Simulation summary

Zr3Ti3Sn2Si (space group No. 189) by GAM → density of states within about 0.4 eV of the Fermi energy 0.606 states/eV per atom